| crystal | space group | theory | free-carrier plasma frequency [eV] | rms Fermi velocity ⟨v_F²⟩^(1/2) [×10⁵ m/s] | ρλ [×10⁻¹⁶ Ω m²] | ωp,min [eV] | maximum plasma frequency [eV] | product of bulk resistivity and mean free path (ρ0λ) along the optimal axis [×10⁻¹⁶ Ω m²] |
|---|---|---|---|---|---|---|---|---|
| PdZnInGa | Cm | DFT-r2SCAN | 6.65 | 11.1 | 12.7 | 6.36 | 6.98 | 11.7 |
| MgIrSn | Pnma | DFT-r2SCAN | 3.72 | 5.60 | 20.6 | 2.61 | 4.91 | 11.8 |
| CuNb4C2S4 | P3m1 | r2SCAN+rVV10 | 3.43 | 4.94 | 21.4 | 0.73 | 4.17 | 14.5 |
| Li2B24C | P-4n2 | DFT-r2SCAN | 2.45 | 3.07 | 28.8 | 1.69 | 3.52 | 15.7 |
| Y7Pd2Te2 | Imm2 | DFT-r2SCAN | 1.94 | 2.33 | 33.2 | 1.03 | 3.00 | 15.0 |
| Sc5Pt2Au | Pbam | DFT-r2SCAN | 2.16 | 1.83 | 22.6 | 1.76 | 2.46 | 19.2 |
| Mg2Pd3In2 | R-3m | DFT-r2SCAN | 5.63 | 8.42 | 13.9 | 3.61 | 6.41 | 11.2 |
| Y2Rh3Zn | P63/mmc | DFT-r2SCAN | 3.37 | 3.06 | 14.3 | 3.29 | 3.52 | 13.9 |